First-principles data

* the reaction Rh(CH3)(PF3)2* → Rh(PF3)2* + CH3* on Rh(100): harmonic transition-state theory on r2SCAN+rVV10//rev-vdW-DF2 (remark: the same calculation in rev-vdW-DF2 missed its lab check on barriers; a bond is so stretched that an adsorbate may be little more than its pieces; the barrier may be far too high, as the path may not begin at the reactant's lowest pose) log10(k_f/s⁻¹) at 200 °C 9.4, log10(k_f/s⁻¹) at 300 °C 10.0, log10(k_f/s⁻¹) at 400 °C 10.4
* RuOF4* → RuF4* + O* on Ru(0001) precovered with 15.7 Zn/nm², supercell area of 1.02 nm²: harmonic transition-state theory on RPBE//rev-vdW-DF2 (remark: an adsorbed state may be short-lived; the barrier may be far too high, as the path may not begin at the reactant's lowest pose; may be too fast, as any rise to the separated fragments isn't counted) log10(k_f/s⁻¹) at 200 °C 1.8, log10(k_f/s⁻¹) at 300 °C 3.5, log10(k_f/s⁻¹) at 400 °C 4.7
* the reaction Ti(N(CH3)2)2Cl2* → Ti(CH3NCH2)(N(CH3)2)Cl2* + H* on Si-terminated C54-TiSi2(111) precovered with 5.1 I per nm², 1.36 nm² cell: harmonic transition-state theory on rev-vdW-DF2 (remark: this method missed its lab check on clean surfaces' barriers; may be too fast, as any rise to the separated fragments isn't counted) log10(k_f/s⁻¹) at 200 °C -0.1, log10(k_f/s⁻¹) at 300 °C 2.0, log10(k_f/s⁻¹) at 400 °C 3.5, log10 of the reactive sticking coefficient at 300 °C, neglecting site blocking by the layer -10.7
* the reaction Mo(PhEt)* → Mo* + PhEt* on Mo(110), PhEt: ethylbenzene: harmonic transition-state theory on RPBE//rev-vdW-DF2 (remark: an adsorbate's ring lies on the surface, and has nearly left its metal) log10(k_f/s⁻¹) at 200 °C 8.0, log10(k_f/s⁻¹) at 300 °C 8.8, log10(k_f/s⁻¹) at 400 °C 9.5
* reaction Ni(iPr-amd)2* + H* → Ni(iPr-amd)* + HiPr-amd* on Ni/Si-terminated NiSi(010) (axes b < a < c), HiPr-amd: N,N'-diisopropylacetamidine, iPr-amd: N,N'-diisopropylacetamidinate: harmonic transition-state theory on RPBE//rev-vdW-DF2 (remark: the surface itself rearranges; the barrier may be far too high, as the path may not begin at the reactant's lowest pose; may include a sideways shift of the top layer, which this method favours; only an estimate, as no saddle converged) common logarithm of the rate constant of the forward reaction in s⁻¹ per site, at 200 °C and unit coverages -9.9, common logarithm of the rate constant of the forward reaction in s⁻¹ per site, at 300 °C and unit coverages -5.9, common logarithm of the rate constant of the forward reaction in s⁻¹ per site, at 400 °C and unit coverages -3.1
* PH(a) → H(a) + P(a) dissociation step on the Al/Ru-terminated RuAl(110) facet: harmonic transition-state theory on r2SCAN+rVV10//rev-vdW-DF2 (remark: the same calculation in rev-vdW-DF2 missed its lab check on barriers; the slab's lower magnetic state isn't used) log10(k_f/s⁻¹) at 200 °C 10.1, log10(k_f/s⁻¹) at 300 °C 10.6, log10(k_f/s⁻¹) at 400 °C 10.9, log10 of the site-normalized backward rate constant in s⁻¹ at unit coverages, 300 °C 1.2
* the reaction CH3CH2CH2CH2* → CH3CH2CH2CH* + H* on Mo/Si-terminated tetragonal MoSi2(110): harmonic transition-state theory on rev-vdW-DF2 (remark: this method missed its lab check on barriers) log10(k_f/s⁻¹) at 200 °C 7.9, log10(k_f/s⁻¹) at 300 °C 8.7, log10(k_f/s⁻¹) at 400 °C 9.4, log10 of the site-normalized backward rate constant in s⁻¹ at unit coverages, 300 °C 6.7
* reaction Cu(C2H5)* + H* → Cu* + C2H6* on Al/Cu-terminated η2-CuAl(001) (axes b < c < a): harmonic transition-state theory on RPBE//rev-vdW-DF2 (remark: a lower minimum lies just before the saddle) common logarithm of the rate constant of the forward reaction in s⁻¹ per site, at 200 °C and unit coverages 3.1, common logarithm of the rate constant of the forward reaction in s⁻¹ per site, at 300 °C and unit coverages 4.9, common logarithm of the rate constant of the forward reaction in s⁻¹ per site, at 400 °C and unit coverages 6.2
* reaction Zr(cyclo[CCHCHCHCH])(N(CH3)2)3* → Zr(N(CH3)2)3* + cyclo[CCHCHCHCH]* on Al-terminated D023-ZrAl3(110): harmonic transition-state theory on r2SCAN+rVV10//rev-vdW-DF2 (remark: the same calculation in rev-vdW-DF2 missed its lab check on barriers) log10(k_f/s⁻¹) at 200 °C 4.3, log10(k_f/s⁻¹) at 300 °C 5.7, log10(k_f/s⁻¹) at 400 °C 6.7, log10 of the site-normalized backward rate constant in s⁻¹ at unit coverages, 300 °C 5.6
* reaction Ir(Me-amd)(CO)2* → Ir(CH3NC(CH3)NCH2)(CO)2* + H* on Ir(111) precovered with 1.9 Me-amd per nm², 1.61 nm² cell, Me-amd: N,N'-dimethylacetamidinate: harmonic transition-state theory on r2SCAN+rVV10//rev-vdW-DF2 (remark: the same calculation in rev-vdW-DF2 missed its lab check on clean surfaces' barriers; may be too fast, as any rise to the separated fragments isn't counted) log10(k_f/s⁻¹) at 200 °C 7.6, log10(k_f/s⁻¹) at 300 °C 8.5, log10(k_f/s⁻¹) at 400 °C 9.1, log10 of the reactive sticking coefficient at 300 °C, neglecting site blocking by the layer 0.0
* CH3CH(CH3)N* → CH3C(CH3)N* + H* step on the (101) face of Al/Cu-terminated θ-CuAl2: harmonic transition-state theory on optB88-vdW//rev-vdW-DF2 (remark: the same calculation in rev-vdW-DF2 missed its lab check on barriers) log10(k_f/s⁻¹) at 200 °C -0.1, log10(k_f/s⁻¹) at 300 °C 2.2, log10(k_f/s⁻¹) at 400 °C 3.8, log10 of the site-normalized backward rate constant in s⁻¹ at unit coverages, 300 °C 4.8
* the reaction AlH(CH3)2Cl* + NiCl* → AlH(CH3)Cl* + Ni(CH3)Cl* on Al-terminated Ni2Al3(10-11): harmonic transition-state theory on r2SCAN+rVV10//rev-vdW-DF2 (remark: the same calculation in rev-vdW-DF2 missed its lab check on barriers) common logarithm of the rate constant of the forward reaction in s⁻¹ per site, at 200 °C and unit coverages 4.7, common logarithm of the rate constant of the forward reaction in s⁻¹ per site, at 300 °C and unit coverages 6.0, common logarithm of the rate constant of the forward reaction in s⁻¹ per site, at 400 °C and unit coverages 6.8, log10 of the site-normalized backward rate constant in s⁻¹ at unit coverages, 300 °C 4.3
* reaction Hf(NH3)CpCl3* → Hf(NH3)CpCl2* + Cl* on Hf/N-terminated HfN(100): harmonic transition-state theory on rev-vdW-DF2 (remark: this method missed its lab check on barriers; an adsorbate's ring lies on the surface, and has nearly left its metal) log10(k_f/s⁻¹) at 200 °C 5.8, log10(k_f/s⁻¹) at 300 °C 6.9, log10(k_f/s⁻¹) at 400 °C 7.7
* reaction MoF5* → MoF4* + F* on Si-terminated Mo3Si(110) precovered with 14.8 F per nm², supercell area of 1.35 nm²: harmonic transition-state theory on optB88-vdW//rev-vdW-DF2 (remark: the same calculation in rev-vdW-DF2 missed its lab check on clean surfaces' barriers; the surface itself rearranges; an adsorbed state may be short-lived; the layer has a lower arrangement that the search missed; the layer rearranges into a higher form than its reference, and a lower one may exist; may include a further rebuilding of the surface; only an estimate, as no saddle converged; may be too fast, as any rise to the separated fragments isn't counted) log10(k_f/s⁻¹) at 200 °C -6.2, log10(k_f/s⁻¹) at 300 °C -3.0, log10(k_f/s⁻¹) at 400 °C -0.8
* AlH2Cl(ads) → AlH2(ads) + Cl(ads) on Al-terminated NiAl(100): harmonic transition-state theory on r2SCAN+rVV10//rev-vdW-DF2 (remark: the same calculation in rev-vdW-DF2 missed its lab check on barriers; an earlier saddle may be higher) log10(k_f/s⁻¹) at 200 °C 9.2, log10(k_f/s⁻¹) at 300 °C 9.7, log10(k_f/s⁻¹) at 400 °C 10.0, log10 of the site-normalized backward rate constant in s⁻¹ at unit coverages, 300 °C 8.0, log₁₀ of the surface reaction probability per collision from the gas phase at 300 °C 0.0
* breakdown of Co(CO)2(NO) already adsorbed on Co/Si-terminated CoSi2(110) into Co(CO)2* and NO*: harmonic transition-state theory on rev-vdW-DF2 (remark: this method missed its lab check on barriers) log10(k_f/s⁻¹) at 200 °C 7.3
* W(CH3)Cl5(a) → WCl5(a) + CH3(a) on the tungsten (110) surface: harmonic transition-state theory on RPBE//rev-vdW-DF2 (remark: the path may rise further; the barrier may be far too high, as the path may not begin at the reactant's lowest pose; only an estimate, as no saddle converged) log10(k_f/s⁻¹) at 200 °C 13.0, log10(k_f/s⁻¹) at 300 °C 13.1, log10(k_f/s⁻¹) at 400 °C 13.1, log10 of the site-normalized backward rate constant in s⁻¹ at unit coverages, 300 °C -13.5
* the reaction CCCC* → CCC* + C* on Si-terminated tetragonal WSi2(112): harmonic transition-state theory on r2SCAN+rVV10//rev-vdW-DF2 (remark: the same calculation in rev-vdW-DF2 missed its lab check on barriers; the surface itself rearranges) log10(k_f/s⁻¹) at 200 °C -1.3, log10(k_f/s⁻¹) at 300 °C 1.4, log10(k_f/s⁻¹) at 400 °C 3.3, log10 of the site-normalized backward rate constant in s⁻¹ at unit coverages, 300 °C 1.5
* SiHCl3(ads) → SiHCl2(ads) + Cl(ads) on Si-terminated NbSi2(10-12), CH3-precovered at 7.8 nm⁻², supercell area of 1.53 nm²: harmonic transition-state theory on r2SCAN+rVV10//rev-vdW-DF2 (remark: the same calculation in rev-vdW-DF2 missed its lab check on clean surfaces' barriers; the surface itself rearranges; the barrier may be too high, as the path starts above the reactants' lowest state; the layer rearranges into a higher form than its reference, and a lower one may exist; may include a further rebuilding of the surface; the barrier may be too low, as DFT didn't follow the whole path) log10(k_f/s⁻¹) at 200 °C -15.9, log10(k_f/s⁻¹) at 300 °C -10.9, log10(k_f/s⁻¹) at 400 °C -7.4, log10 of the site-normalized backward rate constant in s⁻¹ at unit coverages, 300 °C -10.7
* HI* → H* + I* step on Al-terminated Al3Ta(110) carrying a preadsorbed iodine density of 6.5 per nm², supercell area of 1.4 nm²: harmonic transition-state theory on r2SCAN+rVV10//rev-vdW-DF2 (remark: the same calculation in rev-vdW-DF2 missed its lab check on clean surfaces' barriers; the layer has a lower arrangement that the search missed) log10(k_f/s⁻¹) at 200 °C 5.2, log10(k_f/s⁻¹) at 300 °C 6.5, log10(k_f/s⁻¹) at 400 °C 7.4, log10 of the reactive sticking coefficient at 300 °C, neglecting site blocking by the layer -5.9
* the reaction Mo(Cp)* → Mo* + (Cp)* on Si-terminated Mo5Si3(110): harmonic transition-state theory on r2SCAN+rVV10//rev-vdW-DF2 (remark: the same calculation in rev-vdW-DF2 missed its lab check on barriers; the saddle has no imaginary mode on a rigid slab; a much lower path may exist) log10(k_f/s⁻¹) at 200 °C -22.9, log10(k_f/s⁻¹) at 300 °C -16.9, log10(k_f/s⁻¹) at 400 °C -12.6, log10 of the site-normalized backward rate constant in s⁻¹ at unit coverages, 300 °C 7.1